Formula, Symmetry, System, Theory, Result
BFe₃, #62, "(010) surface plane, 13.0 Å thick layer", HSE, computed band gap E_g 0.00 eV
CoCu₂Pt₉, #123, "neutral V_{Pt} (site 4 of 4), supercell of 48 atoms", GAM, density of states N(E) averaged over approximately E_F ± 0.4 eV 1.079 states/eV per atom; spin polarization near E_F -25.16 %; net magnetic moment of the simulation cell (spin only) 13.35 Bohr magnetons; highest spin moment of any atom 2.203 Bohr magnetons
CoPt₂, #189, "(101̄0) surface plane, 6.3 Å thick layer", r²SCAN, net magnetic moment μ 0.99 Bohr magnetons per atom
MnPt5As, P4/mmm, -, GGA-PBEsol, density of states N(E) averaged over approximately E_F ± 0.4 eV 0.490 states/eV per atom; spin polarization near E_F 36.27 %; highest spin moment of any atom 3.832 Bohr magnetons; atomic orbital magnetic moment (most magnetic element) 0.024 Bohr magnetons
Mo₃Se₄TaTe₄, #1, "neutral Te_{Se} (site 2 of 4), supercell of 24 atoms", r2SCAN+SOC, density of states N(E) averaged over approximately E_F ± 0.4 eV 0.265 states/eV per atom
InN₄ScY₂, #65, "neutral V_{N} (next to 1 In, 1 Sc and 4 Y), supercell of 32 atoms", r²SCAN, computed max. energy gap near E_F 0.832 eV; computed HOMO-LUMO gap 0.000 eV
CsI₄, #14, "(001) surface plane, 15.3 Å thick layer", r²SCAN, nearest-neighbor distance averaged over all atoms 3.091 Å; distance between the top and bottom atomic planes of the slab 14.37 Å; separation of the closest pair of atoms 2.809 Å
S₈Sn₂TiW, #12, -, r²SCAN, cell parameter a 12.50 Å; unit cell dimension b 7.462 Å; c-axis length 6.915 Å
Ga₂S₃Te₂, #12, -, r2SCAN+D3(BJ), mass per unit volume 4.530 g/cc; nearest-neighbor distance averaged over all atoms 2.455 Å; cell parameter a 13.07 Å; unit cell dimension b 3.758 Å; c-axis length 8.988 Å; cell angle beta (conventional cell) 125.4 °
Ni₃Y₂, #64, -, GGA-PBEsol, "density of states N(E) averaged over approximately E_F ± 0.2 eV 0.725 states/eV per atom; VRH shear modulus G 29.69 GPa; polycrystalline Young's modulus (Hill) 81.73 GPa; VRH Poisson's ratio 0.376; speed of sound (longitudinal, polycrystalline) 4.635 km s⁻¹; transverse wave speed c_T in a polycrystalline solid 2.063 km s⁻¹"
Cu₂Ni₃Sn₂, #8, -, HSE, computed band gap E_g 0.00 eV
Mn₃TiV₆Zr₂, #71, -, GGA-PBEsol, "density of states N(E) averaged over approximately E_F ± 0.4 eV 1.055 states/eV per atom; VRH shear modulus G 46.45 GPa; polycrystalline Young's modulus (Hill) 128.3 GPa; enthalpy of mixing ΔH_mix from the Immm end members TiV₂Mn and ZrV₂Mn 3.743 meV per atom; VRH Poisson's ratio 0.381; speed of sound (longitudinal, polycrystalline) 5.865 km s⁻¹"